IrCu8 [I4/mmm] | vdW-DF2 | electronic density of states near the Fermi level (within about 0.2 eV): 0.446 states/eV per atom
SrAu$_{2}$Ag$_{2}$ intermetallic [I4/mmm], (1 0 0) surface, 8.3 Å thick film | r2SCAN (remark: doubtful) | electronic density of states near the Fermi level (within about 0.2 eV): 0.420 states/eV per atom
YScPd$_{2}$Ga$_{2}$ intermetallic [P-3m1], (11-20) surface, 8.8 Å thick film | PBEsol | electronic density of states near the Fermi level (within about 0.2 eV): 0.843 states/eV per atom
IrCo$_{2}$Cu$_{2}$Al$_{5}$ intermetallic [C2/m], (0 1 0) surface, 4.0 Å thick film | BLYP | electronic density of states near the Fermi level (within about 0.2 eV): 0.530 states/eV per atom
Sc$_{2}$HfIn$_{3}$ intermetallic [P4/mmm], (1 1 0) surface, 6.7 Å thick film | HSE12s | electronic density of states near the Fermi level (within about 0.2 eV): 0.707 states/eV per atom
ZrCo$_{2}$Ni$_{4}$ intermetallic [I4/mmm], (1 0 1) surface, 7.3 Å thick film | HSE06 | electronic density of states near the Fermi level (within about 0.2 eV): 0.387 states/eV per atom | spin polarization near E$_{F}$: -6.55 % | largest on-site spin moment: 2.271 μ_B
TaWC2, (11-20) film, about 7 Å thick | optB88-vdW | electronic density of states near the Fermi level (within about 0.2 eV): 0.545 states/eV per atom
BaNbRhAs$_{2}$ (barium niobium rhodium arsenide) [I-4m2], (1 0 0) surface, 10.2 Å thick film | HSE06 | electronic density of states near the Fermi level (within about 0.2 eV): 0.384 states/eV per atom
Ta$_{3}$W$_{4}$Mo intermetallic [P4/mmm], (1 1 0) surface, 9.0 Å thick film | r2SCAN (remark: doubtful) | electronic density of states near the Fermi level (within about 0.2 eV): 0.655 states/eV per atom
Ru$_{2}$CoAl$_{3}$ intermetallic [P-3m1], (10-10) surface, 10.8 Å thick film | PBEsol | electronic density of states near the Fermi level (within about 0.2 eV): 0.851 states/eV per atom
Y2FeCo3 [P63/mmc], (10-10) surface, 4.4 Å film | r2SCAN | electronic density of states near the Fermi level (within about 0.2 eV): 0.865 states/eV per atom | spin polarization near E$_{F}$: -53.79 % | largest on-site spin moment: 2.811 μ_B
NbW2S4Te2 [Cm] | HSEsol | electronic density of states near the Fermi level (within about 0.2 eV): 0.265 states/eV per atom
GdPdSb$_{2}$ (gadolinium palladium antimonide) [P4/nmm], (1 0 1) surface, 8.0 Å thick film | PBEsol | electronic density of states near the Fermi level (within about 0.2 eV): 0.751 states/eV per atom | spin polarization near E$_{F}$: -20.96 % | largest on-site spin moment: 6.945 μ_B
Hf3PtS4Te4 [P2/m], sheet, 1 layer | MS-PBEl | electronic density of states near the Fermi level (within about 0.2 eV): 0.267 states/eV per atom
Pt$_{2}$Ni$_{5}$Ga$_{2}$ intermetallic [C2/m], (0 0 1) surface, 11.0 Å thick film | PBEsol | electronic density of states near the Fermi level (within about 0.2 eV): 1.417 states/eV per atom
DyCuOSe(1 0 1) surface [P4/nmm], 3.5 Å thick film | r2SCAN (remark: not the ground state; doubtful: the cell isn't fully relaxed) | electronic density of states near the Fermi level (within about 0.2 eV): 0.750 states/eV per atom | spin polarization near E$_{F}$: -87.88 % | largest on-site spin moment: 4.738 μ_B
Ti$_{3}$VC$_{3}$ (titanium vanadium carbide) [Cmcm], (0 0 1) surface, 4.3 Å thick film | r2SCAN | electronic density of states near the Fermi level (within about 0.2 eV): 0.355 states/eV per atom
Ni$_{5}$Zn$_{2}$As (nickel zinc arsenide) [I4/mmm], (1 0 0) surface, 9.0 Å thick film | PBEsol | electronic density of states near the Fermi level (within about 0.2 eV): 0.863 states/eV per atom
Sr$_{3}$Au$_{2}$Sn$_{2}$ intermetallic [C2/m], (0 0 1) surface, 7.6 Å thick film | HSE06 | electronic density of states near the Fermi level (within about 0.2 eV): 0.753 states/eV per atom
ZrNiZn$_{3}$ intermetallic [P2$_{1}$/m] | HSE06 | electronic density of states near the Fermi level (within about 0.2 eV): 0.439 states/eV per atom
BaAuGa$_{2}$ intermetallic, (001) surface slab, film thickness ~14 Å, plane indexed on the ordered lattice | MS-B86bl | electronic density of states near the Fermi level (within about 0.2 eV): 0.533 states/eV per atom
Ca$_{3}$InO (calcium indium oxide) [P6$_{3}$/mmc], (11-20) surface, 10.2 Å thick film | HISS | electronic density of states near the Fermi level (within about 0.2 eV): 0.466 states/eV per atom
ScRu$_{2}$Bi intermetallic [Fm-3m], (1 1 0) surface, 9.1 Å thick film | r2SCAN (remark: doubtful) | electronic density of states near the Fermi level (within about 0.2 eV): 0.570 states/eV per atom
Fe$_{5}$GaAl$_{4}$ intermetallic [P4/mmm] | HSE06 (remark: doubtful: the run may have ended in a false, metastable or unconverged electronic or spin state) | electronic density of states near the Fermi level (within about 0.2 eV): 0.323 states/eV per atom | spin polarization near E$_{F}$: -43.72 % | largest on-site spin moment: 2.482 μ_B